Calculated properties

compound, symmetry, functional, remark, energy of mixing from SnHg3S4 and SnCd3S4 in the I-42m structure [meV/atom]
SnCd2HgS4, I-4, HSE, doubtful: the cell and its end members may not have kept one structure, 1.611
SnCdHg2S4, I-4, vdW-DF3-opt2, doubtful: it includes the strain energy of another functional's geometry, 1.407